Computed values

[DFT-r2SCAN] tetragonal AlInP2 (P-4m2), Gd incorporated on the In sublattice (Gd_In): Bader charge on Gd for defect charge state q = 0 = 1.73 e
[DFT-r2SCAN] GaAl3P4 (P-43m), Gd on Al's site, an ordered alloy: Bader charge on Gd for defect charge state q = 0 = 1.71 e
[DFT-r2SCAN] orthorhombic O3PbZr (Pbam), Gd incorporated on the Pb sublattice (Gd_Pb), at the 4h position with 8 O nearest neighbours, average bond length 2.73 Å: Bader charge on Gd for defect charge state q = +1 = 2.23 e, Bader charge on Gd for defect charge state q = -1 = 2.20 e